Computed values

Formula & Case & Method & Remark & Result \\
\hline
reaction Ru(PhEt)(chd)* + O* → Ru(cyclo[C(CHCH3)CHCHCHCHCH])(chd)* + OH* on Ru(0001) precovered with 5.0 O per nm² & 1.59 nm² cell, PhEt: ethylbenzene, chd: 1,3-cyclohexadiene & rev-vdW-DF2 & - & breaking C-H bond distance at the TS 1.70 Å; transition-state H–O distance for the bond being formed 1.03 Å; magnitude of the imaginary frequency at the transition state in the rigid-slab approximation 111 cm^-1; net adsorbate charge at the transition state from Bader analysis -0.56 e; zero-point energy contribution to the forward activation barrier -0.14 eV \\
elementary step CHCHCHC* + O* → CCHCHC* + OH* on Rh(111) & - & rev-vdW-DF2 & - & breaking C-H bond distance at the TS 1.42 Å; transition-state H–O distance for the bond being formed 1.30 Å; magnitude of the imaginary frequency at the transition state in the rigid-slab approximation 1710 cm^-1; net adsorbate charge at the transition state from Bader analysis -1.17 e; zero-point energy contribution to the forward activation barrier -0.15 eV \\
the reaction acac* → CH3C(O)CHC(CH2)O* + H* on Cu(111) & acac: acetylacetonate & rev-vdW-DF2 & - & breaking C-H bond distance at the TS 1.68 Å; magnitude of the imaginary frequency at the transition state in the rigid-slab approximation 902 cm^-1; net adsorbate charge at the transition state from Bader analysis -0.92 e; zero-point energy contribution to the forward activation barrier -0.19 eV \\
elementary step CH$_2$CCH$_2$* + O* → CH$_2$CCH* + OH* on Ir(111) & - & rev-vdW-DF2 & - & breaking C-H bond distance at the TS 1.46 Å; transition-state H–O distance for the bond being formed 1.15 Å; magnitude of the imaginary frequency at the transition state in the rigid-slab approximation 1126 cm^-1; net adsorbate charge at the transition state from Bader analysis -0.82 e; zero-point energy contribution to the forward activation barrier -0.16 eV \\
elementary step CH$_3$NC(CH$_3$)NCH$_2$* + O* → CH$_3$NC(CH$_3$)NCH* + OH* on Ni(111) & - & rev-vdW-DF2 & - & breaking C-H bond distance at the TS 1.40 Å; transition-state H–O distance for the bond being formed 1.29 Å; magnitude of the imaginary frequency at the transition state in the rigid-slab approximation 1549 cm^-1; net adsorbate charge at the transition state from Bader analysis -1.19 e; zero-point energy contribution to the forward activation barrier -0.16 eV \\
reaction cyclo[CH2CH2CH2CHCHCH]* → chd* + H* on Al-terminated RuAl(100) & chd: 1,3-cyclohexadiene & rev-vdW-DF2 & - & breaking C-H bond distance at the TS 1.51 Å; magnitude of the imaginary frequency at the transition state in the rigid-slab approximation 1264 cm^-1; net adsorbate charge at the transition state from Bader analysis -1.39 e; zero-point energy contribution to the forward activation barrier -0.17 eV \\
the reaction Rh(CH3CH(CH2)CH3)Cl2* → Rh(CH3C(CH2)CH3)Cl2* + H* on Al/Rh-terminated RhAl(110) & - & rev-vdW-DF2 & the saddle is mainly another motion than the bond's breaking; further bonds break past the saddle & breaking C-H bond distance at the TS 1.18 Å; magnitude of the imaginary frequency at the transition state in the rigid-slab approximation 65 cm^-1; net adsorbate charge at the transition state from Bader analysis -1.40 e; zero-point energy contribution to the forward activation barrier -0.07 eV \\
CH$_2$CNCH$_2$(ads) → CH$_2$NCCH(ads) + H(ads) on NiSi(111) with mixed Ni/Si termination & - & rev-vdW-DF2 & - & breaking C-H bond distance at the TS 1.53 Å; magnitude of the imaginary frequency at the transition state in the rigid-slab approximation 886 cm^-1; net adsorbate charge at the transition state from Bader analysis -2.62 e; zero-point energy contribution to the forward activation barrier -0.19 eV \\
the reaction chd* → cyclo[CH2CHCHCHCHCH]* + H* on Si-terminated tetragonal MoSi2(112) & chd: 1,3-cyclohexadiene & rev-vdW-DF2 & - & breaking C-H bond distance at the TS 1.50 Å; magnitude of the imaginary frequency at the transition state in the rigid-slab approximation 1007 cm^-1; net adsorbate charge at the transition state from Bader analysis -0.76 e; zero-point energy contribution to the forward activation barrier -0.20 eV \\
loss of one H atom from adsorbed CHC(C)O to the Mo(111) surface, leaving CC(C)O* and H* & - & rev-vdW-DF2 & - & breaking C-H bond distance at the TS 1.60 Å; magnitude of the imaginary frequency at the transition state in the rigid-slab approximation 878 cm^-1; net adsorbate charge at the transition state from Bader analysis -2.44 e; zero-point energy contribution to the forward activation barrier -0.12 eV \\
CH$_3$CH(CH$_3$)NCCH(ads) → CH$_3$C(CH$_3$)NCCH(ads) + H(ads) on CoSi(100) with mixed Co/Si termination & - & rev-vdW-DF2 & - & breaking C-H bond distance at the TS 1.82 Å; magnitude of the imaginary frequency at the transition state in the rigid-slab approximation 345 cm^-1; net adsorbate charge at the transition state from Bader analysis -1.45 e; zero-point energy contribution to the forward activation barrier -0.18 eV \\
the reaction cyclo[CH2CH2CH2CH2CH]* → cyclo[CH2CH2CH2CHCH]* + H* on Al-terminated γ-TiAl(110) & - & rev-vdW-DF2 & - & breaking C-H bond distance at the TS 1.50 Å; magnitude of the imaginary frequency at the transition state in the rigid-slab approximation 1016 cm^-1; net adsorbate charge at the transition state from Bader analysis -0.89 e; zero-point energy contribution to the forward activation barrier -0.17 eV \\